Calculated properties

Pt_Al in α-Al₂O₃ (relaxed off-site Pt configuration, -3 charge state) was studied in r2SCAN, where its minimum platinum–oxygen separation within the combined coordination environment of Pt and its starting site equals 1.96 Å, its stretching constant k(Pt–O) for the nearest O among atoms neighboring Pt or its starting site equals 20.9 eV/Å², its distance r(Pt–O) to the 2nd nearest of the O atoms adjacent to Pt or to its site before relaxation equals 1.99 Å, its k_stretch(Pt–O) for the 2nd nearest O neighbouring Pt or its starting site equals 17.9 eV/Å², its Pt–O distance for the 3rd nearest O atom among the neighbors of Pt and of its initial site equals 2.36 Å and its Pt–O stretching force constant for the 3rd nearest O among the neighbors of Pt and of its initial site equals 4.0 eV/Å².